the gas-phase dissociation EtPO3H2 → CH3CH2PO2OH + H, parent molecule: ethylphosphonic acid | r²SCAN-D4//ωB97X-D3(BJ) (remark: not checked against measurements) | energy required to break the bond at T = 0 K 4.43 eV
gas-phase dissociation YCl2(OMe) → YCl2 + OCH3 | ωB97M-V//ωB97X-D3(BJ) (remark: not checked against measurements) | energy required to break the bond at T = 0 K 5.06 eV
gas-phase dissociation AlMe(PH3) → Al(PH3) + CH3 | PBE0-D3(BJ)//ωB97X-D3(BJ) (remark: not checked against measurements) | energy required to break the bond at T = 0 K 2.66 eV
reaction InCl2(OSiH3)(g) → InCl2(g) + SiH3O(g) | PBE0-D3(BJ)//ωB97X-D3(BJ) (remark: not checked against measurements) | energy required to break the bond at T = 0 K 3.46 eV
reaction YCl3(NH3)(g) → YCl3(g) + NH3(g) | ωB97M-V//ωB97X-D3(BJ) (remark: not checked against measurements) | energy required to break the bond at T = 0 K 1.47 eV
gas-phase dissociation Al(allyl)Me2 → AlMe2 + allyl | r²SCAN-D4//ωB97X-D3(BJ) (remark: not checked against measurements) | energy required to break the bond at T = 0 K 2.68 eV
gas-phase RuO2Br2 fragmenting into RuOBr2 and atomic oxygen | CCSD(T)//ωB97X-D3(BJ) (remark: not checked against measurements; some of this molecule's thresholds have a large triples correction; a ground state's spin is unsure; spin-contaminated) | energy required to break the bond at T = 0 K 4.06 eV
gas-phase dissociation Ir(C5Me5)(CO) → Ir(CO) + C5Me5 | r²SCAN-D4//ωB97X-D3(BJ) (remark: not checked against measurements; a ground state's spin is unsure) | energy required to break the bond at T = 0 K 3.32 eV
homolytic cleavage of the Rh–Cl bond in gaseous RhCl | ωB97M-V//ωB97X-D3(BJ) (remark: not checked against measurements; a ground state's spin is unsure; an atom's spin-orbit lowering may be too small) | energy required to break the bond at T = 0 K 3.73 eV
the gas-phase dissociation Y(iPr-fmd) → Y + iPr-fmd, iPr-fmd: N,N'-diisopropylformamidinato | r²SCAN-D4//ωB97X-D3(BJ) (remark: not checked against measurements; an atom's spin-orbit lowering may be too small) | energy required to break the bond at T = 0 K 4.32 eV
gas-phase SiHFCl2 fragmenting into SiFCl2 and atomic hydrogen | B2GP-PLYP-D3(BJ)//ωB97X-D3(BJ) (remark: not checked against measurements) | energy required to break the bond at T = 0 K 3.92 eV
gas-phase dissociation ZrF4(PMe3) → ZrF3(PMe3) + F | PBE0-D3(BJ)//ωB97X-D3(BJ) (remark: not checked against measurements) | energy required to break the bond at T = 0 K 6.50 eV
gas-phase dissociation MoCl3(NCMe) → MoCl2(NCMe) + Cl, NCMe: acetonitrile | PBE0-D3(BJ)//ωB97X-D3(BJ) (remark: not checked against measurements) | energy required to break the bond at T = 0 K 2.97 eV
gas-phase dissociation WO2(NMe2)2 → WO2(NMe2) + NMe2 | PBE0-D3(BJ)//ωB97X-D3(BJ) (remark: not checked against measurements) | energy required to break the bond at T = 0 K 3.77 eV
reaction Ir(CO)(PF3)(g) → Ir(CO)(g) + PF3(g) | B2GP-PLYP-D3(BJ)//ωB97X-D3(BJ) (remark: not checked against measurements) | energy required to break the bond at T = 0 K 1.93 eV
gas-phase dissociation BMe3(NCMe) → BMe2(NCMe) + CH3, NCMe: acetonitrile | CCSD(T)//ωB97X-D3(BJ) (remark: not checked against measurements) | energy required to break the bond at T = 0 K 2.77 eV
gas-phase dissociation GeMe3(SiH3) → GeMe3 + SiH3 | CCSD(T)//ωB97X-D3(BJ) (remark: not checked against measurements) | energy required to break the bond at T = 0 K 3.18 eV
the gas-phase dissociation InMe(NEtMe) → In(NEtMe) + CH3 | ωB97M-V//ωB97X-D3(BJ) (remark: not checked against measurements) | energy required to break the bond at T = 0 K 0.82 eV
gas-phase dissociation Se2 → Se + Se, parent molecule: diselenium | ωB97M-V//ωB97X-D3(BJ) (remark: not checked against measurements) | energy required to break the bond at T = 0 K 3.15 eV
the gas-phase dissociation Mo(NtBu)(OH) → Mo(OH) + NtBu | r²SCAN-D4//ωB97X-D3(BJ) (remark: not checked against measurements) | energy required to break the bond at T = 0 K 4.73 eV
reaction PH2(SH)(g) → PH2(g) + SH(g) | ωB97M-V//ωB97X-D3(BJ) (remark: not checked against measurements) | energy required to break the bond at T = 0 K 2.84 eV
the gas-phase dissociation AsOCl → AsO + Cl | CCSD(T)//ωB97X-D3(BJ) (remark: not checked against measurements) | energy required to break the bond at T = 0 K 3.38 eV
gas-phase dissociation Mg(OH)(OEt) → Mg(OH) + OEt | r²SCAN-D4//ωB97X-D3(BJ) (remark: not checked against measurements; a structure keeps a stray imaginary mode) | energy required to break the bond at T = 0 K 3.74 eV
gas-phase PFBr fragmenting into PBr and atomic fluorine | CCSD(T)//ωB97X-D3(BJ) (remark: not checked against measurements) | energy required to break the bond at T = 0 K 4.72 eV